Computed values

ZrSiO4 (I41/amd), vacancy-F pair (Va_Zr–F_O), charge 0, spin 1/2, about C1 symmetry, nucleus: O with 1 Si at 1.69 Å and 1 Zr at 2.41 Å, with the most spin
functional: r2SCAN on HSE06 geometries
remark: this charge is never the stable one
electric quadrupole interaction constant eQV_zz/h of O-17: -13.7 MHz
∫(ρ↑ − ρ↓) dV over the atom's Voronoi cell: 0.827 electrons

W(110) with no preadsorbed species, band of the symmetric W-C stretch of C bonded to O, Ru and three W (mixed with the Ru-C stretch of C bonded to O, Ru and three W; one mode per cell) at the reacting site after the step Ru(dmbd)(CO)3 → Ru(dmbd)(CO)2* + CO* (dmbd = 2,3-dimethylbutadiene), 1.1 nm² supercell
functional: PBEsol
remark: not checked against measurements; the product may have lower forms
integrated IR absorption intensity per cell, polarised along the surface normal: 7.3 km/mol

Ni segregated at the Σ9 (221)[1-10] symmetric tilt grain boundary in bcc Mo, Mo substitutional site, 0.8 Å off the boundary plane, 1 solute/0.89 nm²
functional: r2SCAN
remark: this method missed its lab check
E_seg relative to a substitutional site in bulk Mo (negative if bound): -1.40 eV

cubic GaAs, Er-for-Ga substitution, zero net charge
functional: PBEsol (partly with r2SCAN force constants) + T-matrix
remark: not checked against measurements; from a small supercell, whose images affect the defect strongly
lowest phonon scattering resonance frequency (sharp or broad) from phase-shift analysis: 1.2 THz

SiH3Cl* → SiH3* + Cl* over Si-terminated CoSi2(111) in the presence of 3.4 acetylacetonate (acac) per nm², 1.49 nm² cell, acac: acetylacetonate
functional: r2SCAN+rVV10//rev-vdW-DF2
remark: the same calculation in rev-vdW-DF2 missed its lab check on clean surfaces' barriers; the layer has a lower arrangement that the search missed; the surface itself rearranges; the layer rearranges into a higher form than its reference, and a lower one may exist; only an estimate, as no saddle converged
activation barrier relative to the adsorbed reactant: 0.75 eV
transition-state energy relative to the gas-phase reactant: 0.50 eV

periclase (MgO), Nb-for-Mg substitution, net charge +3 e
functional: r2SCAN
remark: such values missed their lab check
initial-state contribution to the O 1s XPS binding-energy shift from the pristine crystal, averaged over 6 atoms 2.0 Å from the defect centre: 2.82 eV

hydroxylated α-Al2O3(1-102), with 4.1 terminal OH and 4.1 bridging OH per nm², O atom (in C5H7O2; bonded to C, and to Al of the surface; accepting an H bond from O; O-C 1.28 Å, O-surface Al 1.86 Å) of reacted acetylacetone (enol) (split into C5H7O2 (on Al) and H (on O)), coverage 0.82 per nm²
functional: r2SCAN+rVV10
remark: other products may be lower
H···A contact length of the accepted hydrogen bond (D = O): 2.21 angstrom
vertical position with respect to the top non-H surface atom prior to adsorption: 0.2 angstrom

gas-phase reaction HfCp2Cl2 + Si(NH2)4 → Hf(NHSi(NH2)3)Cp2Cl + HCl, second reactant: a molecular model of an amino group; surface modeled: silicon nitride
functional: PBE0-D3(BJ) on a saddle from the learned potential OrbMol-v2
remark: not checked against measurements; DFT didn't confirm this saddle
electronic energy change from the separated reactants to the transition structure on the singlet potential energy surface: 34.0 kJ mol⁻¹